Simulation summary

Calculations on the reaction N-SiH2(NEt2)* + NH2 → N-SiH(NEt2)* + NH3 (hydrogen abstraction by a radical; following N-H* + SiH2(NEt2)2 → N-SiH2(NEt2)* + HNEt2; the grafted Si is bonded to one NH of the surface) on β-Si3N4(0001) with 6.0 NH2 and 6.0 NH per nm² (1.50 nm² cell) with r2SCAN+rVV10 yield a theoretical thin-slab band gap with surface states for the starting surface of 3.77 eV, a theoretical E_LUMO − E_HOMO of the thin slab in the TS configuration (surface states counted) of 1.34 eV and a theoretical band gap of the thin slab after the reaction step (surface states included, any gas-phase product removed) of 2.06 eV.

Calculations on the etch step (*Ge)(*GeH)2GeH + H2(g) → (*Ge)(*GeH)GeH2 + *GeH2 (H2 breaking the Ge-Ge chain bond) on hydrogen-terminated germanium (110) with one Ge-H bond per top-layer atom (1.36 nm² cell) with HSE06-D3(BJ)//r2SCAN+rVV10 (remark: its k-points omit Γ, so the gap may be too wide) yield a theoretical electronic band gap of the thin slab prior to the step, with surface states included of 2.47 eV, a pre-reaction highest occupied energy level of the slab with respect to vacuum of -5.13 eV, an energy of the lowest unoccupied state of the initial slab, referenced to vacuum of -2.66 eV, a theoretical thin-slab energy gap at the reaction saddle point, taking surface states into account of 1.80 eV and a theoretical energy gap E_g of the thin slab with its surface states after reaction, before product desorption of 2.44 eV.

With HSE06-D3(BJ)//r2SCAN+rVV10, we obtain for the etch step F2(g) → F (on a further Si) + F (on the site's own Sn and its neighbour Si), with the surface's Sn-Si parted (the first reaction of F2 near the Sn-Si back bond of (*Si)2(*SiH)SnH; Sn in place of the reacting Si atom) on H-Si(100) surface (2×1, 1 H on each dimer atom) (1.18 nm² cell) (remark: its k-points omit Γ, so the gap may be too wide) a theoretical electronic band gap of the thin slab prior to the step, with surface states included of 2.08 eV, a pre-reaction highest occupied energy level of the slab with respect to vacuum of -5.39 eV, an energy of the lowest unoccupied state of the initial slab, referenced to vacuum of -3.31 eV and a theoretical energy gap E_g of the thin slab with its surface states after reaction, before product desorption of 1.46 eV.

Calculations on the etch step (*O)3Si(OH) + HF(g) + HF(g) → (*O)3SiF + HF(g) + H2O(g) (HF replacing OH, with a second HF as the proton's relay) on amorphous SiO2 with 1.4 free OH per nm² (at the Si that starts bonded to O at 1.62, O at 1.63, O at 1.65 and O at 1.66 Å, whose 1.62 Å bond breaks, 1.45 nm² cell) with HSE06-D3(BJ)//r2SCAN+rVV10 (remark: one patch of a glass that a learned potential made; one site of one small amorphous model; the surface is metastable, as it has a lower form) yield a theoretical electronic band gap of the thin slab prior to the step, with surface states included of 6.89 eV, a pre-reaction highest occupied energy level of the slab with respect to vacuum of -8.95 eV, an energy of the lowest unoccupied state of the initial slab, referenced to vacuum of -2.05 eV, a theoretical band gap E_g of the thin slab after reaction (surface states included, any gas-phase product removed) of 6.88 eV, a top of the slab's occupied states relative to vacuum at the end of the step, with any evolved gas removed of -9.01 eV and an E_LUMO − E_vac of the slab (after the step, any gaseous product desorbed) of -2.13 eV.

Calculations on a neutral Y atom on Al's site in bare AlN (112̄0) surface (1.07 nm² cell) with HSE06-D3(BJ)//r2SCAN+rVV10 (remark: its k-points omit Γ, so the gap may be too wide) yield a theoretical gap of the thin slab with its surface states (with Y in the top atomic layer) of 4.17 eV, a highest occupied level of the slab (with Y in the top atomic layer, relative to vacuum) of -5.68 eV, a lowest unoccupied level of the slab (with Y in the top atomic layer, relative to vacuum) of -1.51 eV, a theoretical gap of the thin slab with its surface states (with Y in the second atomic layer) of 4.44 eV, a highest occupied level of the slab (with Y in the second atomic layer, relative to vacuum) of -6.45 eV and a lowest unoccupied level of the slab (with Y in the second atomic layer, relative to vacuum) of -2.01 eV.

Calculations on the reaction O-H* + AlMe2(OiPr) → O-AlMe(OiPr)* + CH4 (first ligand exchange) on hydroxylated monoclinic HfO2(001), with 7.6 bridging OH per nm² (1.06 nm² cell) with HSE06-D3(BJ)//r2SCAN+rVV10 yield a theoretical thin-slab band gap with surface states for the starting surface of 5.93 eV, a vacuum-aligned highest occupied eigenvalue of the initial slab of -7.85 eV, an E_LUMO of the slab vs. vacuum (before the step) of -1.92 eV, a theoretical E_LUMO − E_HOMO of the thin slab in the TS configuration (surface states counted) of 5.73 eV, a theoretical band gap of the thin slab after the reaction step (surface states included, any gas-phase product removed) of 5.58 eV and a top of the slab's occupied states referenced to vacuum after the step once any gaseous product has left of -6.95 eV.

With HSE06-D3(BJ)//r2SCAN+rVV10, we obtain for the etch step (*Ge)2(*SiH)Ge(OH) + H2O(g) → (*Ge)(*SiH)Ge(OH)2 + *GeH (H2O breaking the Ge-Ge back bond) on Si₀.₅Ge₀.₅(100)-(2×1):H (one H per dimer atom) (1.22 nm² cell) (remark: its k-points omit Γ, so the gap may be too wide; one random arrangement of the alloy) a theoretical electronic band gap of the thin slab prior to the step, with surface states included of 2.03 eV, a pre-reaction highest occupied energy level of the slab with respect to vacuum of -5.42 eV, an energy of the lowest unoccupied state of the initial slab, referenced to vacuum of -3.39 eV, a theoretical thin-slab energy gap at the reaction saddle point, taking surface states into account of 1.93 eV and a theoretical energy gap E_g of the thin slab with its surface states after reaction, before product desorption of 2.16 eV.

Calculations on the etch step HBr(g) → Br (on 1 Al) + H (on 1 O) (HBr splitting its H-Br bond, starting over Al and O) on amorphous Al2O3 with 7.2 F per nm² (1.11 nm² cell) with HSE06-D3(BJ)//r2SCAN+rVV10 (remark: one patch of a glass that a learned potential made; the surface is metastable, as it has a lower form) yield a theoretical electronic band gap of the thin slab prior to the step, with surface states included of 5.53 eV, a pre-reaction highest occupied energy level of the slab with respect to vacuum of -9.28 eV, an energy of the lowest unoccupied state of the initial slab, referenced to vacuum of -3.74 eV and a theoretical thin-slab energy gap at the reaction saddle point, taking surface states into account of 5.31 eV.

Calculations on the reaction AsH2C(CH3)3(g) → AsHC(CH3)3* + H* (dissociative adsorption; AsHC(CH3)3 goes to the In atom and H to the P atom) at two bonded surface atoms (bare In and bare P) on bare InP (110) surface (1.47 nm² cell) with HSE06-D3(BJ)//r2SCAN+rVV10 (remark: its k-points omit Γ, so the gap may be too wide) yield a theoretical thin-slab band gap with surface states for the starting surface of 2.37 eV, a vacuum-aligned highest occupied eigenvalue of the initial slab of -5.83 eV, an E_LUMO of the slab vs. vacuum (before the step) of -3.46 eV, a theoretical E_LUMO − E_HOMO of the thin slab in the TS configuration (surface states counted) of 2.39 eV and a theoretical band gap E_g of the thin slab with its surface states in the product-adsorbed configuration of 2.39 eV.

Calculations on the etch step *Ga + *OH + HBr(g) → *Ga-Br + H2O(g) (HBr turning OH into H2O) on GaN(10-10), with one OH on each top Ga and one H on each top N (0.99 nm² cell) with HSE06-D3(BJ)//r2SCAN+rVV10 (remark: the saddle covers only a later part of the step) yield a theoretical thin-slab energy gap at the reaction saddle point, taking surface states into account of 3.82 eV.

Calculations on the etch step *ZnF + HF(g) → *ZnF-F + H (on 1 O) (HF splitting its H-F bond; once the site has reacted with 1 HF) on bare amorphous InGaZnO4 (at a site with one Zn that starts bonded to F at 1.96, O at 1.96, O at 1.98 and O at 2.04 Å, 1.16 nm² cell) with HSE06-D3(BJ)//r2SCAN+rVV10 (remark: one patch of a glass that a learned potential made; the reference surface relaxed to a lower form) yield a theoretical electronic band gap of the thin slab prior to the step, with surface states included of 2.84 eV, a pre-reaction highest occupied energy level of the slab with respect to vacuum of -7.78 eV, an energy of the lowest unoccupied state of the initial slab, referenced to vacuum of -4.94 eV and a theoretical energy gap E_g of the thin slab with its surface states after reaction, before product desorption of 2.63 eV.

With HSE06-D3(BJ)//r2SCAN+rVV10, we obtain for the reaction SiH4(g) → SiH3* + H* (dissociative adsorption; SiH3 goes to the P atom and H to the Ga atom) at two bonded surface atoms (bare Ga and bare P) on bare GaP (110) surface (1.25 nm² cell) (remark: its k-points omit Γ, so the gap may be too wide) a theoretical thin-slab band gap with surface states for the starting surface of 2.34 eV, a vacuum-aligned highest occupied eigenvalue of the initial slab of -6.03 eV, an E_LUMO of the slab vs. vacuum (before the step) of -3.69 eV and a theoretical band gap E_g of the thin slab with its surface states in the product-adsorbed configuration of 2.41 eV.